(112̄)-oriented Sr₂Ga₂TaSbO₁₀ surface [P2/c, monoclinic] by r2SCAN => surface energy σ 1.33 J/m2
(112̄0)-oriented Sc₃Fe₇B₂ surface [R3̄m, rhombohedral] by r2SCAN => surface energy σ 2.44 J/m2
(221)-oriented L12 MnNi₃ surface by r2SCAN => surface energy σ 2.42 J/m2
(111)-oriented V₂BC surface [Cmcm, orthorhombic] by r2SCAN => surface energy σ 2.33 J/m2
(221)-oriented Sc₃Pt₄In surface [Pmma, orthorhombic] by r2SCAN => surface energy σ 1.18 J/m2
(111)-oriented MoCr₃ surface [Cmcm, orthorhombic] by r2SCAN => surface energy σ 2.89 J/m2
(010)-oriented Y₃Sb₂Te surface [Immm, orthorhombic] by r²SCAN+rVV10 => surface energy σ 0.70 J/m2
(211)-oriented BeCdGe₂As₄ surface [I4̄, tetragonal] by r²SCAN+rVV10 => surface energy σ 0.81 J/m2
AgHgSbSe2 [P21/m], (011) surface by r²SCAN+rVV10 (remark: perhaps lowered by a distortion) => surface energy σ 0.28 J/m2
(011)-oriented C₈N₂F₄ surface [P2₁2₁2₁, orthorhombic] by r²SCAN+rVV10 => surface energy σ 0.13 J/m2
(041)-oriented HfSb surface [Cmcm, orthorhombic] by r2SCAN => surface energy σ 1.08 J/m2
(011̄8)-oriented CdAlSbTe surface [R3m, rhombohedral] by r²SCAN+rVV10 => surface energy σ 0.55 J/m2
Sn2O3 [R-3], (0001) surface by r2SCAN => surface energy σ 0.03 J/m2
(113)-oriented In₁₁S₁₆ surface [P4̄m2, tetragonal] by r²SCAN+rVV10 => surface energy σ 0.51 J/m2
TaGeH [P-6m2], (10-11) surface by r2SCAN => surface energy σ 1.95 J/m2
(001)-oriented NbW₃Mo₂ surface [Imma, orthorhombic] by r2SCAN => surface energy σ 3.15 J/m2